Simulation summary

crystal & space group & theory & remark & result \\
\hline
Fd-3m silicon (100) covered by Pnma strontium zirconate (101) & - & r2SCAN+rVV10 with HSE06 band edges & - & valence band offset ΔE_v (positive if lower in Si) -3.43 eV; conduction band offset ΔE_c (positive if lower in Si) 0.760 eV \\
Im-3m lithium (100)/P4_132 Ta3Al2C (100) & - & r2SCAN+rVV10 & - & shortest distance across the interface 2.07 angstrom; V_CPD -1.26 eV \\
P6/mmm YGa2(0001) on F-43m InAs(111)A & - & r2SCAN+rVV10 with HSE06 band edges & this method failed a lab check: a barrier's change between two metals on one substrate & n-SBH -0.480 eV; p-SBH 0.771 eV \\
Pm-3m ScPd3 (100)/I4_1/amd molybdenum monoboride (001) & - & r2SCAN+rVV10 & - & work of separation per unit area 3.69 J m⁻²; shortest distance across the interface 2.03 angstrom; V_CPD 0.0906 eV \\
Pt3Ir deposited on hafnium oxide & - & r2SCAN & a learned potential made the glass & Φ_m,vac (separated metal slab) 5.30 eV; ideal work of separation with unrelaxed surfaces 1.53 J m⁻² \\
Pnma CaSc2O4(001) on Fm-3m LaP(100), fit 2 & - & r2SCAN+rVV10 & - & work of separation per unit area 0.885 J m⁻²; shortest distance across the interface 2.31 angstrom; interface dipole barrier -0.427 eV \\
junction between In0.125Ga0.875As0.3125P0.6875 and AlGaAs (43.75% Al) grown on AlAs0.9375P0.0625(001) & - & HSE06+SOC & - & conduction band offset ΔE_c (positive if lower in In0.125Ga0.875As0.3125P0.6875) 0.120 eV; valence band offset ΔE_v (positive if lower in Al0.4375Ga0.5625As) 0.0315 eV; calculated energy gap of In0.125Ga0.875As0.3125P0.6875 1.76 eV; calculated energy gap of Al0.4375Ga0.5625As 1.91 eV \\
Hg0.25Mg0.75S0.375Se0.3125Te0.3125/In0.1875Al0.8125As0.25Sb0.75 on GaSb(110) & - & HSE06+SOC & this method failed a lab check: barrier for electrons & conduction band offset ΔE_c (positive if lower in Hg0.25Mg0.75S0.375Se0.3125Te0.3125) 0.816 eV \\
R32 Ni3S2(10-11) on Pm-3m LaPd3(100), fit 4 & - & r2SCAN+rVV10 & - & work of separation per unit area 2.21 J m⁻²; shortest distance across the interface 2.29 angstrom; V_CPD -0.123 eV \\
Im-3m niobium (111)/P6_3/mmc scandium oxysulfide (0001) stack & - & r2SCAN+rVV10 with HSE06 band edges & this method failed a lab check: a barrier's change between two metals on one substrate & n-SBH 0.680 eV; p-SBH 2.56 eV \\
P4_2/mnm tin dioxide (100) covered by C2/m magnesium metavanadate (001) & - & r2SCAN+rVV10 with HSE06 band edges & - & valence band offset ΔE_v (positive if lower in SnO2) 0.313 eV; conduction band offset ΔE_c (positive if lower in SnO2) 1.44 eV \\
I4/mmm Ca4P2O(001) on R-3m BaTiF6(10-10) & - & r2SCAN+rVV10 with HSE06 band edges & - & valence band offset ΔE_v (positive if lower in BaTiF6) 5.65 eV; conduction band offset ΔE_c (positive if lower in BaTiF6) 1.05 eV \\
Au(111) on WO3(−101) (monoclinic tungsten trioxide structure) & - & r2SCAN+rVV10 & - & film–substrate separation 2.28 angstrom \\
F-43m gallium phosphide (110) covered by R-3 magnesium titanate (01-12) & - & r2SCAN+rVV10 with HSE06 band edges & - & valence band offset ΔE_v (positive if lower in GaP) -2.90 eV; conduction band offset ΔE_c (positive if lower in GaP) 0.151 eV \\
P4/mmm TaRu(101) on Fd-3m HfMo2(110) & - & r2SCAN+rVV10 & - & work of separation per unit area 5.02 J m⁻²; shortest distance across the interface 2.59 angstrom; V_CPD 0.481 eV \\
Im-3m Li(110) on Pm-3n Mo3Ga(110), fit 4 & - & r2SCAN+rVV10 & - & work of separation per unit area 2.38 J m⁻²; shortest distance across the interface 2.62 angstrom; V_CPD -0.621 eV \\
CuPd (110)/β-gallia-structured gallium oxide (010) interface & - & r2SCAN+rVV10 with HSE06 band edges & - & n-SBH 1.49 eV \\
Ra3Lu4O9 & No. 166 & r2SCAN & - & density 9.52 g cm⁻³; energy above the lowest-energy combination of other phases -38 meV per atom; atomization energy per atom 6.38 eV/atom \\
I-42d silver aluminum telluride (101) covered by P-4m2 InGaSb2 (100) [zincblende (110)] & - & r2SCAN+rVV10 with HSE06 band edges & - & valence band offset ΔE_v (positive if lower in AgAlTe2) 0.737 eV \\
tin (100)/tin dioxide (100) interface & - & r2SCAN+rVV10 with HSE06 band edges & - & n-SBH -0.761 eV \\
amorphous SiO2/HfO2 stack with a layer of cerium oxide & - & r2SCAN & a learned potential made the glass & change in threshold voltage -0.481 V; added thickness 2.98 angstrom; ΔE per cation vs. crystalline oxide 0.513 eV \\
Fm-3m titanium carbide (100)/I4/mcm dihafnium silicide (001), lattice match 2 & - & r2SCAN+rVV10 & - & work of separation per unit area 4.00 J m⁻²; shortest distance across the interface 2.25 angstrom; V_CPD 0.140 eV \\
F-43m SiC(110) on R-3c LaAlO3(11-20) & - & r2SCAN+rVV10 with HSE06 band edges & - & valence band offset ΔE_v (positive if lower in LaAlO3) 2.86 eV; conduction band offset ΔE_c (positive if lower in LaAlO3) -0.161 eV \\
Fm-3m copper (100)/Pnma dicalcium germanide (001) stack & - & r2SCAN+rVV10 with HSE06 band edges & this method failed a lab check: a barrier's change between two metals on one substrate & n-SBH 0.508 eV; p-SBH 0.187 eV \\
P4_2/mnm germanium dioxide (110)/Fm-3m chromium nitride (100) & - & r2SCAN+rVV10 & - & work of separation per unit area 1.51 J m⁻²; shortest distance across the interface 1.96 angstrom; interface dipole barrier 1.84 eV \\
Cmcm Gd3NbO7 (100)/F-43m cadmium sulfide (110) & - & r2SCAN+rVV10 & - & shortest distance across the interface 2.20 angstrom \\
Fm-3m potassium chloride (100)/R-3m Bi2GeTe4 (0001) & - & r2SCAN+rVV10 & - & work of separation per unit area 0.184 J m⁻²; shortest distance across the interface 3.60 angstrom; interface dipole barrier -0.300 eV \\
R-3m TlBiTe2(0001) on P63mc BeO(10-10), fit 2 & - & r2SCAN+rVV10 & - & work of separation per unit area 0.257 J m⁻²; shortest distance across the interface 3.21 angstrom; interface dipole barrier -0.0511 eV \\
iridium (111)/calcium stannate (001) interface & - & r2SCAN+rVV10 & - & film–substrate separation 1.90 angstrom \\
Fm-3m silver (111)/I4/m barium calcium tungstate (101), lattice match 3 & - & r2SCAN+rVV10 & this method failed a lab check: work of separation & work of separation per unit area 0.642 J m⁻² \\
amorphous Zn0.8Si0.2O1.2 on 4H-SiC & - & r2SCAN with hybrid band edges & a learned potential made the glass; this method failed a lab check: barrier for electrons & conduction-edge offset (barrier for electrons) -0.942 eV \\
P4_2/mnm germanium dioxide (100)/Pnma lanthanum yttrium oxide (100) & - & r2SCAN+rVV10 & - & work of separation per unit area 1.65 J m⁻²; shortest distance across the interface 1.81 angstrom; interface dipole barrier 2.62 eV \\